Calculated properties

Task: estimate the binary-encounter-Bethe (BEB) theory on G0W0 levels//ωB97X-D3(BJ) result for gaseous TaBr (name: tantalum monobromide) (remark: not checked against measurements; a ground state's spin is unsure).
Answer: total electron-impact ionization cross section at 8 eV 0.278 Å², total electron-impact ionization cross section at 10 eV 1.46 Å², total electron-impact ionization cross section at 12 eV 2.69 Å², total electron-impact ionization cross section at 15 eV 4.91 Å², total electron-impact ionization cross section at 20 eV 7.57 Å² and total electron-impact ionization cross section at 30 eV 10.2 Å²

Q: What does rev-vdW-DF2 give for (CH3)3CNH2 adsorbed on Ir(111) precovered with 2.9 PF3 per nm² (1.03 nm² cell)?
A: The shortest bond from adsorbate N to surface Ir is 2.18 Å, the longest C-C bond length within the adsorbate is 1.54 Å and the C-N bond length within the adsorbate is 1.51 Å.

Q: What does transition-state theory with Eckart tunneling on ωB97M-V//ωB97X-D3(BJ) give for the ligand redistribution Si(CH3)2(OCH3)2(g) + Al(CH3)3(g) → Si(CH3)3(OCH3)(g) + Al(CH3O)(CH3)2(g) (remark: not checked against measurements)?
A: The log10 of the reaction probability per collision (100 °C, high-pressure limit) is -13.2, the log10 of the reaction probability per collision (200 °C, high-pressure limit) is -12.0, the log10 of the reaction probability per collision (300 °C, high-pressure limit) is -11.1 and the log10 of the reaction probability per collision (400 °C, high-pressure limit) is -10.5.

Task: estimate the LAK with a full core hole on r2SCAN geometries result for an O atom (neighbours Ga at 1.86 Å (which has 4 O), Ga at 1.88 Å (4 O), Zn at 2.02 Å (4 O); 3.78 Å from the defect) at an O vacancy (charge 0; the missing O was bonded to 1 Ga and 2 Zn; nearest metals Zn at 1.4 Å, Ga at 1.5 Å, Zn at 2.2 Å, Ga at 3.2 Å and Ga at 3.5 Å) in amorphous Ga-Zn-O with Ga:Zn = 1:2 (remark: such values missed their lab check; a learned potential made the glass).
Answer: shift of the onset of the O K-edge absorption (relative to the same atom without the defect) -0.10 eV and shift of the centroid of the O K-edge absorption (relative to the same atom without the defect) 0.09 eV

Task: estimate the r²SCAN result for Se on the O site (Se_O) in baddeleyite (ZrO2) (O site in a shell of 4 Zr, mean radius 2.21 Å, charge states +6 and +5 with net moments of 0 μB and 1 μB respectively, the +6 state being metastable) (remark: it has rearranged away from the named sites; one charge is never the lowest (negative U); an unsure charge correction).
Answer: mass-weighted displacement ΔQ between the charge states (+6/+5) 8.48 amu^½ Å and largest displacement of an atom between the charge states (+6/+5) 0.70 Å

Task: estimate the r2SCAN+rVV10 result for a short-circuited Ir(111)/Hf0.5Zr0.5O2(111)/Ir(111) capacitor with the film in the ferroelectric Pca2_1 phase (6 cation planes thick, ordered alloy, fcc Ir strained to fit the film, abrupt single-domain model, polarization counted from cubic fluorite, polarized from bottom to top, with one O vacancy just under cation plane 2 from the bottom (by its place in the cubic fluorite), on a site that is fourfold in the bulk, one per 45 Å², neutral cell, planes counted from the interface that the polarization points away from) (remark: not checked against measurements).
Answer: mean cation Bader charge in cation plane 1 2.54 e, mean cation Bader charge in cation plane 2 2.66 e, mean cation Bader charge in cation plane 3 2.68 e, mean cation Bader charge in cation plane 4 2.67 e, mean cation Bader charge in cation plane 5 2.67 e and mean cation Bader charge in cation plane 6 2.56 e

Task: estimate the harmonic transition-state theory on r2SCAN+rVV10//rev-vdW-DF2 result for Mo(C6H6)2* → Mo(cyclo[CCHCHCHCHCH])(C6H6)* + H* on C6H6-precovered Mo(321) (1.2 C6H6/nm²) (1.67 nm² of surface per periodic cell) (remark: the same calculation in rev-vdW-DF2 missed its lab check on clean surfaces' barriers; an adsorbate's ring lies on the surface, and has nearly left its metal; DFT didn't follow the whole path; may be too fast, as any rise to the separated fragments isn't counted).
Answer: log10 of the forward rate constant in s⁻¹ (200 °C) 10.8, log10 of the forward rate constant in s⁻¹ (300 °C) 11.1 and log10 of the forward rate constant in s⁻¹ (400 °C) 11.4

Q: What does PBEsol ΔSCF on r2SCAN+rVV10 geometries give for an Al atom (bonded to 3 Cl, and to 2 O of the surface) of intact adsorbed AlCl3 on bare amorphous Al2O3 (coverage 0.90 per nm²) (remark: not checked against measurements; one small patch, and a learned potential made the glass; partly dissociated, with a bond stretched by over 18%; a bond of the surface opens)?
A: The core-level Al 2p3/2 binding-energy shift (relative to Al bonded to 3 Cl in gaseous AlCl3) is -1.55 eV.

Task: estimate the PBEsol result for GaN in the flat-layer P6_3/mmc-type hexagonal structure (planarity imposed), with Zn on 16.7% and Hf on 16.7% of cation sites (on a wurtzite-phase (0001) template at 0% epitaxial strain, single quasirandom Ga32Zn8Hf8N48 supercell) (remark: not checked against measurements).
Answer: lattice constant a 3.261 Å and lattice constant c 5.009 Å

Q: What does HSE06 give for the La–Cu complex (La_Hf–Cu_i) in monoclinic HfO2 (No. 14) (defect charge -1, electron spin 1/2, point symmetry ~C1) (remark: this charge is never the stable one)?
A: The net spin on all the Cu atoms is 0.27 electrons, the net spin on all the Hf atoms is 0.36 electrons, the net spin on all the La atoms is 0.00 electrons and the net spin on all the O atoms is 0.37 electrons.

Task: estimate the rev-vdW-DF2//r2SCAN+rVV10 result for ruthenium (10-10) surface, bare before adsorption, with 4.4 × 10¹⁴ H atoms/cm² adsorbed (simulation cell with a 0.92 nm² cross-section parallel to the surface) (remark: its electronic state is in doubt; r2SCAN+rVV10 missed its lab check on level shifts; r2SCAN+rVV10's magnetism here may be an artefact).
Answer: work function 5.36 eV and change in work function from the unmodified surface 0.35 eV

Task: estimate the RPBE ΔSCF on r2SCAN+rVV10 geometries result for a surface Cu atom (bonded to 9 Cu, and to N of the adsorbate; 0.3 Å above the adsorbate-free surface's top heavy atom; one of 2 alike) beside intact adsorbed Zr(NEtMe)4 on clean (111) surface of copper (adsorbate coverage of 0.67 per nm²) (remark: its lab check passed, but had no case like this).
Answer: core-level Cu 2p3/2 binding energy (from the Fermi level, calibrated to one measured line) 932.56 eV and core-level Cu 2p3/2 binding-energy shift (relative to the substrate's own line) -0.25 eV

Task: estimate the HSE06 result for defect complex of an oxygen vacancy and an added nitrogen atom near the a-Al2O3/a-InGa3Zn2O8 heterointerface (depth in a-InGa3Zn2O8 = 0.3 Å, relative to interface 1) (remark: one site in one model; includes a wider rearrangement of the stack; a lower structure may be missing; the passivant doesn't stay bonded at the defect; a nearby site is lower; a lower state of another sort isn't counted; an unsure charge correction; its depth differs with its charge; not checked against measurements).
Answer: binding energy (positive if bound) relative to a free N atom (Fermi level at the VBM of amorphous InGa3Zn2O8) 6.02 eV

Task: estimate the PBEsol on HSE06 geometries result for the Cd–Mn complex (Cd_Ga–Mn_Ga) in GaN (net charge 0, electron spin 3/2, roughly Cs local symmetry).
Answer: net spin on all the Cd atoms 0.00 electrons, net spin on all the Ga atoms 0.14 electrons, net spin on all the Mn atoms 2.69 electrons and net spin on all the N atoms 0.17 electrons

Task: estimate the PBEsol ΔSCF on r2SCAN geometries result for Re on the Ga site (Re_Ga) in CuAu-I ordered InGaAs2 (In and Ga in alternate (001) planes (the real alloy is mostly random), charge 0, atom: Ga with 4 As at 2.48 to 2.51 Å, 4.1 Å from the defect) (remark: such values missed their lab check, which had only other elements; one k-point can split like atoms by about 0.3 eV).
Answer: core-level Ga 2p binding-energy shift (relative to the perfect crystal) -0.15 eV

Task: estimate the optB88-vdW//rev-vdW-DF2 result for the reaction Si3H8* → SiH3SiH2* + SiH3* on Si-terminated PtSi(011) (axes b < a < c) precovered with 15.8 Si per nm² (1.58 nm² of surface per periodic cell) (remark: the same calculation in rev-vdW-DF2 missed its lab check on clean surfaces' barriers; the search may have missed a lower arrangement of the layer; the clean surface was searched harder than the layer).
Answer: energy of the transition state less that on the clean surface, both relative to the gas 0.28 eV

Task: estimate the LAK + Landauer transport result for the (10-16) twin boundary in WC-type TaN (remark: the same calculation in r2SCAN missed its lab check on pure metals' clean boundaries; sensitive to the cell, as the crystal has few channels; may not be converged).
Answer: specific resistance 384 fΩ m², mean electron reflection probability 87.6 % and Landauer conductance per area 0.002284 ×10¹⁵ S/m²

Q: What does ωB97M-V/SMD//B3LYP-D4 give for the aqueous-phase reaction Si(C2H5)(OH)2-OSiH3 + H3PO4 breaking the Si-O bond (cluster model of a low-k film or silane monolayer) (microsolvated by 3 extra waters, 1 mol/L etchant, associative route) (remark: this method missed its lab check)?
A: The Gibbs energy of the product complex relative to the separated reactants (25 °C) is 26.9 kJ/mol.

Q: What does r2SCAN+rVV10 give for the band of the rock of CH3 bonded to Si (the highest in wavenumber of 3 such; 3 modes per cell) at the reacting site before the step O-SiMe3* + [AlMe2(OiPr)]2 → O-Al2Me3(OiPr)2* + SiMe4 (earlier: SiMe3(NMe2) binds at O-H and loses NMe2 as HNMe2) on SiO2(101) (α-cristobalite, 4.9 single silanols/nm²) (cell covering 1.6 square nanometres) (remark: not checked against measurements)?
A: The infrared intensity (per cell, field normal to the surface) is 18 km/mol.

Task: estimate the PBE0-D3(BJ)//ωB97X-D3(BJ) result for the gas-phase insertion SiH(CH3)3 + SiF2 → CH3SiH(CH3)SiF2CH3.
Answer: reaction enthalpy at 298 K -151.3 kJ/mol

Q: What does HSE06 on r2SCAN+rVV10 geometries give for B3-type Al0.67Sc0.33N with cation-site occupancies of 8.33% Zn and 8.33% Ti (unstressed, disorder represented by a single Al24Sc16Ti4Zn4N48 quasirandom cell) (remark: this method missed its lab check)?
A: The theoretical band gap (counting any defect levels) is 2.9 eV.

Q: What does PBEsol give for Ni diffusion along the Σ5 (210)[001] symmetric tilt grain boundary in fcc Rh (remark: the same calculation in r2SCAN missed its lab check)?
A: The segregation energy from its most stable site in bulk Rh (negative if bound) is -0.25 eV.

Task: estimate the HSE06 on r2SCAN geometries result for a Zn atom (bonded to 4 O; 3.49 Å from the defect) at an O vacancy holding one H (charge -1; as H on metal; the missing O was bonded to 1 In and 2 Ga; nearest metals Ga at 1.9 Å, Ga at 2.0 Å, In at 2.3 Å, In at 3.0 Å and Zn at 3.5 Å) in In-Ga-Zn oxide (amorphous, 2:1:1 metal atomic ratio) (remark: such values missed their lab check; a learned potential made the glass; it may ionize in a larger cell; metals trap two of the electrons, and in HSE06 such forms are almost never as stable as charge +1).
Answer: quadrupole coupling C_Q of ⁶⁷Zn 36.1 MHz

Q: What does optB86b-vdW on r2SCAN geometries give for Li migration by the vacancy mechanism in V2AlC (P63/mmc) (on Al's site, paired with a vacancy of Al) (remark: the same calculation in r2SCAN missed its lab check)?
A: The activation energy of diffusion at a fixed vacancy concentration is 0.93 eV.

Q: What does r²SCAN give for single-layer Ga2S3 with an α-In2Se3-type structure (in a form with both metals fourfold, on its own relaxed lattice) (remark: not checked against measurements)?
A: The energy relative to the polar form is 62.06 meV per 5-atom cell.

Task: estimate the ωB97X-D3(BJ) result for the gas-phase protolysis Ru(MeCp)2 + N2H4 → Ru(NH2NH)(MeCp) + MeCpH (MeCpH: 1-methylcyclopentadiene).
Answer: Ru-N distance (new bond in the first product) 1.89 Å, Ru-N Mayer bond order (new bond in the first product) 1.03, Hirshfeld charge on the Ru in the first product 0.26 e, H-C distance (new bond in the second product) 1.11 Å and H-C Mayer bond order (new bond in the second product) 0.92

Q: What does HSE06 give for V_Si near the interface of SiO2 on the 4H polytype of SiC, (1-100) face (2.8 Å past interface 1 into 4H-SiC, position bonded to 4 carbon atoms) (remark: one site in one model; a metastable level; the defect moves or rebonds away from this site; this method missed its lab check)?
A: The transition level above valence band of amorphous SiO2 (0/-1) is 4.08 eV and the transition level below conduction band of amorphous SiO2 (0/-1) is 3.39 eV.

Task: estimate the r2SCAN molecular dynamics result for the recoil ejection of Ga from the surface of GaAs(100)-(2×2), ending in As-S pairs (outward kick perpendicular to the surface on the Ga atom (3 Ga-As plus 1 Ga-S surface bonds, 1.50 Å below the top atom), 1.28 nm² supercell at 0 K) (remark: not checked against measurements; it probably has to squeeze past another atom; a weaker kick sends it skimming sideways, and might free it in the end; from the kinematics of one elastic head-on hit from behind, so not a sputtering threshold).
Answer: minimum He ion energy to give the threshold recoil 43.8 eV, minimum Ne ion energy to give the threshold recoil 12.9 eV, minimum Ar ion energy to give the threshold recoil 9.70 eV, minimum Kr ion energy to give the threshold recoil 9.07 eV, minimum Xe ion energy to give the threshold recoil 9.92 eV and minimum electron energy to give the threshold recoil 233 keV

Task: estimate the BEEF-vdW on rev-vdW-DF2 geometries result for an ordered monolayer of the carboxylic acid C7HF5O2 (R-COOH → RCOO* + ½ H2, R = pentafluorophenyl) on (110) face of bare tungsten (molecules packed at 2.83 per nm², 1 to a cell) (remark: not checked against measurements; a carboxylate has bent over, and binds through its carbon too).
Answer: reaction energy per molecule (from the uncoated surface and the gas, negative if favourable) -1.99 eV

Task: estimate the HSE06 result for Ga on Hf's site next to Y on Hf's site in HfZrO4 (Pc) (polar orthorhombic phase, Hf and Zr in alternate (001) planes, charge -1, spin 1/2, about C1 symmetry, nucleus: O with 1 Ga at 1.95 Å, 1 Zr at 2.27 Å and 1 Y at 2.52 Å, with the most spin) (remark: a lower, rearranged state exists).
Answer: principal ¹⁷O hyperfine value (smallest in size) 55.2 MHz, principal ¹⁷O hyperfine value (middle in size) 56.4 MHz, principal ¹⁷O hyperfine value (largest in size) -261 MHz and core-polarization part of the isotropic ¹⁷O hyperfine coupling 91.0 MHz

Task: estimate the r²SCAN result for bulk BAs (F-43m) in which Mg substitutes for 3.12% of the B (N_Mg = 1.1×10²¹ cm⁻³) (neutral dopants on a regular lattice, r2SCAN cell of the dopant-free crystal, SOC off) (remark: not checked against measurements; the mass is rough, as the band is strongly mixed).
Answer: band velocity relative to the undoped band's (corrected for the array's band folding, at the Fermi surface) 0.87

Task: estimate the r2SCAN+rVV10 on rev-vdW-DF2 geometries result for an ordered monolayer of the thiol C6H5F9S (R-SH → RS* + H*, R = 1H,1H,2H,2H-perfluorohexyl, H* on a surface anion) on bare rutile TiO2(110) (remark: not checked against measurements; sensitive to the slab's thickness; a small difference, which magnifies errors; at one density or more, protons moved, so the layer isn't quite the equation's product).
Answer: reaction energy per added molecule (on going from 2.61 to 3.49 per nm², negative if favourable) -1.6 eV